Calculated properties

CdZnWO4 (Pmc21) was studied in r²SCAN+rVV10 (remark: doubtful: it includes the strain energy of another functional's geometry), where its energy of formation equals -1.6 eV per atom.
Within MACE-MPA-0 (machine-learned potential), Y2AuO4 (I4/mmm) is found to have an energy of formation of -2.5 eV per atom.
Within PBE, TaNb2AsO10 (Amm2) is found to have an energy of formation of -2.2 eV per atom.
Experiment gives Ti2O3 (R-3c) a formation enthalpy of -1520.9 kJ/mol (β, 298 K). Within PBEsol, alpha-Ti2O3 (remark: doubtful: it includes the strain energy of another functional's geometry) is found to have an energy of formation of -3.0 eV per atom.
Si4GeC3 (P-43m) was studied in PBE, where its energy of formation equals 0.2 eV per atom.
Within PBE, RuCoPd2Si8 (P2/m) is found to have an energy of formation of -0.3 eV per atom.
ordered MoSe0.5Te1.5 (P3m1) was studied in PBE (remark: doubtful: it includes the strain energy of another functional's geometry), where its energy of formation equals -0.3 eV per atom.
Within PBEsol, Sr2InVO6 (Fm-3m) is found to have an energy of formation of -2.5 eV per atom.